## Cu2InBSe4 [I-4], (101) surface
DD-RSH-CAM, as a correction to r2SCAN+rVV10 results
depth of the valence band maximum below the vacuum level from DD-RSH-CAM: 5.96 eV
DD-RSH-CAM electron affinity: 3.61 eV

## rhombohedral Zr4LaS8 [R-3m, no. 166], V_S^0 center, S-rich regime
r2SCAN results
ΔEf: 3.85 eV

## trigonal Al2Mg2Se4S [P-3m1, no. 164]
r2SCAN+rVV10 results
effective static dielectric constant seen by a point charge: 9.4

## tetragonal BeTa2 [I4/mcm, no. 140]
r2SCAN+rVV10 results
K0: 200 GPa

## tetragonal CuZrSi2 [P4/nmm, no. 129]
r2SCAN results
E_f: -0.54 eV/atom

## triclinic SnSr4N4(-113) [P-1, no. 2]
r2SCAN results
specific surface energy: 0.79 J/m2

## monoclinic Ru6V5Ge [P2/m, no. 10]
r2SCAN results
highest magnetic moment on any atom: 0.84 Bohr magnetons
Js: 0.00 T
abs((N_↑ − N_↓)/(N_↑ + N_↓)) at EF: 0.00 %
energy gain of the FM state over the most stable alternative spin configuration: -11 meV per magnetic atom

## zinc-blende Ge0.5Si0.5(110)
RPBE results
RPBE-calculated carbon adsorption energy ΔE_C*: 2.45 eV

## monoclinic HgAg2SiSeS3 [Cm, no. 8], vanadium atom occupying a silicon lattice site
the study of a defect (r2SCAN, against HSE06's band edges) results
energy of formation of the defect with the Fermi energy at the gap centre, in the growth limit that favours it: 0.51 eV
defect formation energy E_f (most stable site, EF at mid-gap, growth conditions favoring the defect): 0.51 eV

## TmFe4B [P6/mmm]
r2SCAN results
ρ_calc: 8.70 g/cc
energy above the convex hull of competing phases: 15 meV/atom
D(EF): 0.37 per eV per atom

## orthorhombic Ni4Mn [Cmmm, no. 65]
r2SCAN+rVV10 results
volume: 10.9 Å3/atom

## tetragonal ZnIr4Sc3 [P4/mmm, no. 123]
LDA results
magnetization M: 0.00 μ_B/atom

## tetragonal Pd2CaSi2 [I4/mmm, no. 139]
r2SCANh results
E_f: -0.84 eV/atom

## tetragonal Cu2AgAsTe4 [I-42m, no. 121], V_Te^0 center
r2SCAN+rVV10 results
total magnetic moment change ΔM upon vacancy formation: 0.00 Bohr magnetons

## cubic HoRa2AsO6 [Fm-3m, no. 225]
HSE06 results
remark: 4f levels left out
calculated lowest direct bandgap: 4.82 eV

## CaFeO3 [Pnma], (010) surface
r2SCAN results
r2SCAN molecular adsorption energy of H2: -0.09 eV